Formula, Symmetry, Theory, Shear modulus of elasticity [GPa], E [GPa], experimental value
B₂O₃, "C2/c, no. 15", r2SCAN+rVV10, 46, 109, "B2O3 (amorphous): shear modulus 6.9 GPa, Young's modulus 17.4 GPa (293 K)"
Cs₂AgSbCl₆ double perovskite, -, r2SCAN, 11, 29, -
AcThPS3, P21/m, r2SCAN, 47, 119, -
PtTl₂, "I4/mcm, no. 140", r2SCAN, 16, 44, -